{"formula": "MgAl2GeN4", "sg": "I-42m", "case": "-1.5% biaxial strain parallel to (100)", "xc": "PBEsol on HSE06 bands+SOC", "remark": "doubtful", "hole mobility μ_h at 300 K (averaged over directions) [cm²/Vs]": 27.65, "μ_h (strain-plane average, 300 K) [cm²/Vs]": 32.77, "hole mobility perpendicular to the strained plane at 300 K [cm²/Vs]": 17.43}
{"formula": "SnSi2", "sg": "I-4m2", "case": "-1% biaxial strain parallel to (001)", "xc": "PBEsol on HSE06 bands+SOC", "hole mobility μ_h at 300 K (averaged over directions) [cm²/Vs]": 5119, "μ_h (strain-plane average, 300 K) [cm²/Vs]": 5281}